First-principles data

YZrCo2 (P4/mmm)
functional: HISS
density of states within about 0.4 eV of the Fermi level: 0.431 states/eV per atom
spin polarisation near the Fermi level: 24.73 %
largest spin moment on one atom: 1.678 μB

Ba2Bi5As (Cm)
functional: MACE-MPA-0 (machine-learned potential)
bulk modulus: 29 GPa